Calculated properties

- the gas-phase reaction HfH2 → HfH + H: PBE0-D3(BJ) (remark: not checked against measurements; spin-orbit coupling is treated only roughly) bond dissociation enthalpy at 298 K 293.8 kJ/mol, reaction entropy at 298 K and 1 bar 99 J/(mol K)
- gas-phase reaction InMe2(OSiH3) → InMe2 + OSiH3: ωB97M(2)//PBE0-D3(BJ) (remark: not checked against measurements) bond dissociation enthalpy at 298 K 425.4 kJ/mol
- gas-phase reaction ZrBr(NMe2)3 → Zr(NMe2)3 + Br: CCSD(T)//PBE0-D3(BJ) (remark: not checked against measurements) bond dissociation enthalpy at 298 K 465.0 kJ/mol
- the gas-phase reaction ZnH2 → ZnH + H: CCSD(T)//PBE0-D3(BJ) bond dissociation enthalpy at 298 K 339.8 kJ/mol
- gas-phase reaction InCpMe2 → InCpMe + Me: r²SCAN-D4//PBE0-D3(BJ) (remark: not checked against measurements) bond dissociation enthalpy at 298 K 221.5 kJ/mol
- gas-phase reaction SbCl2(NH2) → SbCl2 + NH2: CCSD(T)//PBE0-D3(BJ) (remark: not checked against measurements) bond dissociation enthalpy at 298 K 280.5 kJ/mol
- gas-phase reaction Zr(NMe2)3(OtBu) → Zr(NMe2)3 + OtBu: PBE0-D3(BJ) (remark: not checked against measurements) bond dissociation enthalpy at 298 K 472.9 kJ/mol, reaction entropy at 298 K and 1 bar 176 J/(mol K)
- gas-phase reaction GeHF3 → GeHF2 + F: ωB97M-V//PBE0-D3(BJ) bond dissociation enthalpy at 298 K 527.3 kJ/mol, Gibbs energy of reaction at 298 K and 1 bar 482 kJ/mol, Gibbs energy of reaction at 500 K and 1 bar 451 kJ/mol, Gibbs energy of reaction at 700 K and 1 bar 421 kJ/mol
- the gas-phase reaction PH → P + H: ωB97M-V//PBE0-D3(BJ) bond dissociation enthalpy at 298 K 305.5 kJ/mol, Gibbs energy of reaction at 298 K and 1 bar 281 kJ/mol, Gibbs energy of reaction at 500 K and 1 bar 264 kJ/mol, Gibbs energy of reaction at 700 K and 1 bar 246 kJ/mol
- gas-phase reaction SiF3(dmp) → SiF3 + dmp, dmp: 3-dimethylaminopropyl: CCSD(T)//PBE0-D3(BJ) (remark: not checked against measurements) bond dissociation enthalpy at 298 K 432.1 kJ/mol
- gas-phase reaction BH2Me → BH2 + Me: PBE0-D3(BJ) (remark: not checked against measurements) bond dissociation enthalpy at 298 K 436.0 kJ/mol, reaction entropy at 298 K and 1 bar 141 J/(mol K)
- gas-phase reaction TiMe(NMe2)3 → Ti(NMe2)3 + Me: ωB97M-V//PBE0-D3(BJ) bond dissociation enthalpy at 298 K 265.1 kJ/mol, Gibbs energy of reaction at 298 K and 1 bar 218 kJ/mol, Gibbs energy of reaction at 500 K and 1 bar 186 kJ/mol, Gibbs energy of reaction at 700 K and 1 bar 155 kJ/mol